| compound | case | functional | remark | result |
|---|---|---|---|---|
| SiH3(NiPr2) over hydroxylated h-La2O3(0001) (hexagonal, 10.0 OH per nm²) | molecular adsorption, coverage 0.83 nm⁻² | r2SCAN+rVV10 | one of several forms of this termination; the surface is metastable, as it has a lower form | net atoms-in-molecules (Bader) charge on the adsorbate 0.03 e; ΔE_vac on adsorption 0.49 eV |
| adsorbed CH3C(O)NCH on Co(0001) | - | rev-vdW-DF2 | - | net QTAIM charge on the adsorbate -0.77 e; ΔΦ_ads at an area of 0.85 nm² per adsorbate -1.14 eV; highest unscaled harmonic adsorbate frequency ω_max 3067 cm⁻¹ |
| Hf(NEtMe)4 adsorbed on hydroxylated monoclinic HfO2(-111), with 2.3 terminal OH and 2.3 bridging OH per nm² | molecular adsorption, coverage 0.76 nm⁻² | r2SCAN+rVV10 | - | net atoms-in-molecules (Bader) charge on the adsorbate 0.10 e; ΔE_vac on adsorption -0.59 eV |
| MeSH adsorbed on α-cristobalite SiO2(101) with 4.9 single silanols per nm² | molecular adsorption, coverage 0.61 nm⁻² | r2SCAN+rVV10 | - | net atoms-in-molecules (Bader) charge on the adsorbate 0.05 e; ΔE_vac on adsorption -0.02 eV |
| WO on tetragonal WSi2(112) with Si termination | - | rev-vdW-DF2 | - | net QTAIM charge on the adsorbate 0.14 e; ΔΦ_ads at an area of 1.24 nm² per adsorbate 0.53 eV; highest unscaled harmonic adsorbate frequency ω_max 927 cm⁻¹ |
| HCl(ads) on clean Cu(111) | molecular adsorption, coverage 1.14 nm⁻² | r2SCAN+rVV10 | - | net atoms-in-molecules (Bader) charge on the adsorbate -0.01 e; work function shift upon adsorption -0.13 eV |
| Si2 on the Si-terminated (111) surface of NiSi2 | - | rev-vdW-DF2 | an adsorbate's atoms are at most weakly bonded to each other; some starts fell apart, so it may be short-lived | net QTAIM charge on the adsorbate 0.41 e; ΔΦ_ads at an area of 1.15 nm² per adsorbate 0.05 eV; highest unscaled harmonic adsorbate frequency ω_max 293 cm⁻¹ |
| CH3NCH adsorbed on Si-terminated ZrSi2(021) (axes c < a < b) | - | rev-vdW-DF2 | - | net QTAIM charge on the adsorbate -0.80 e; ΔΦ_ads at an area of 0.92 nm² per adsorbate -0.77 eV; highest unscaled harmonic adsorbate frequency ω_max 3002 cm⁻¹ |
| H atom adsorbed on Mo(110) at a C6H6 precoverage of 1.1 nm⁻² | A = 1.75 nm² | rev-vdW-DF2 | - | net QTAIM charge on the adsorbate -0.47 e; adsorbate-induced work function change 0.00 eV; highest unscaled harmonic adsorbate frequency ω_max 1132 cm⁻¹ |
| Ni(iPr-amd) adsorbed on Ni-terminated δ-Ni2Si(100) (axes b < a < c) | iPr-amd: N,N'-diisopropylacetamidinate | rev-vdW-DF2 | - | net QTAIM charge on the adsorbate -0.57 e; ΔΦ_ads at an area of 1.57 nm² per adsorbate -1.07 eV; highest unscaled harmonic adsorbate frequency ω_max 3072 cm⁻¹ |
| SiMeCl3 adsorbed on β-Si3N4(0001) with 6.0 NH2 and 6.0 NH per nm² | coverage 0.67 per nm², intact | r2SCAN+rVV10 | - | net atoms-in-molecules (Bader) charge on the adsorbate -0.01 e; ΔE_vac on adsorption 0.29 eV |
| N2O on pristine rutile-type SnO2(110) | molecular adsorption, coverage 0.78 nm⁻² | r2SCAN+rVV10 | - | net atoms-in-molecules (Bader) charge on the adsorbate 0.04 e; ΔE_vac on adsorption -0.46 eV |
| TaCl5 adsorbed on a free-standing hexagonal BN monolayer | molecular adsorption, coverage 0.74 nm⁻² | r2SCAN+rVV10 | - | net atoms-in-molecules (Bader) charge on the adsorbate -0.02 e; ΔE_vac on adsorption -0.13 eV |
| CH3CCH3 adsorbed on the Co/Si termination of CoSi(100) | - | rev-vdW-DF2 | - | net QTAIM charge on the adsorbate -0.74 e; ΔΦ_ads at an area of 1.17 nm² per adsorbate -0.47 eV; highest unscaled harmonic adsorbate frequency ω_max 3012 cm⁻¹ |
| CH2C(O)CHC(CH2)O on CO/Ru(0001) at a precoverage of 3.9 CO/nm² | A = 1.02 nm² | rev-vdW-DF2 | - | net QTAIM charge on the adsorbate -0.96 e; adsorbate-induced work function change -0.14 eV; highest unscaled harmonic adsorbate frequency ω_max 3097 cm⁻¹ |
| CH3CH2C(O)CHCHCHCH adsorbed on Ni(111) | - | rev-vdW-DF2 | - | net QTAIM charge on the adsorbate -0.91 e; ΔΦ_ads at an area of 0.85 nm² per adsorbate -1.08 eV; highest unscaled harmonic adsorbate frequency ω_max 3020 cm⁻¹ |
| H2S on GaAs(100) (2×2) with As dimers each bearing a single H | molecular adsorption, coverage 0.78 nm⁻² | r2SCAN+rVV10 | - | net atoms-in-molecules (Bader) charge on the adsorbate -0.01 e; ΔE_vac on adsorption -0.09 eV |
| C2H6 adsorbed on hydroxylated α-Al2O3(0001), with 15.3 bridging OH per nm² | coverage 0.73 per nm², intact | r2SCAN+rVV10 | - | net atoms-in-molecules (Bader) charge on the adsorbate 0.00 e; ΔE_vac on adsorption 0.03 eV |
| Al(Me-amd)Cl adsorbed on Al/Sc-terminated Al3Sc(111) | Me-amd: N,N'-dimethylacetamidinate | rev-vdW-DF2 | - | net QTAIM charge on the adsorbate -0.25 e; ΔΦ_ads at an area of 1.16 nm² per adsorbate -0.80 eV; highest unscaled harmonic adsorbate frequency ω_max 3054 cm⁻¹ |
| atomic N adsorbed on Si-terminated hexagonal MoSi2(10-11) | - | rev-vdW-DF2 | - | net QTAIM charge on the adsorbate -1.91 e; ΔΦ_ads at an area of 1.07 nm² per adsorbate 0.07 eV; highest unscaled harmonic adsorbate frequency ω_max 649 cm⁻¹ |
| CH2CCCHCHCHCC adsorbed on Al/Ir-terminated IrAl(110) | - | rev-vdW-DF2 | - | net QTAIM charge on the adsorbate -2.03 e; ΔΦ_ads at an area of 1.02 nm² per adsorbate -0.85 eV; highest unscaled harmonic adsorbate frequency ω_max 3093 cm⁻¹ |
| CoCp(CO)2 adsorbed on a free sheet of graphene | molecular adsorption, coverage 0.77 nm⁻² | r2SCAN+rVV10 | - | net atoms-in-molecules (Bader) charge on the adsorbate -0.01 e; work function shift upon adsorption -0.27 eV |
| AlH3I on Al-terminated θ-CuAl2(001) | - | rev-vdW-DF2 | - | net QTAIM charge on the adsorbate -1.15 e; ΔΦ_ads at an area of 1.46 nm² per adsorbate 0.15 eV; highest unscaled harmonic adsorbate frequency ω_max 1359 cm⁻¹ |
| CF3 on TiN(111) with surface NH groups at full coverage in the next nitrogen lattice positions | molecular adsorption, coverage 1.08 nm⁻² | r2SCAN+rVV10 | an idealized termination; a bond of the surface opens | net atoms-in-molecules (Bader) charge on the adsorbate 0.09 e; work function shift upon adsorption 0.88 eV; unsigned net spin moment of the adsorbate by Hirshfeld population analysis 0.00 μB |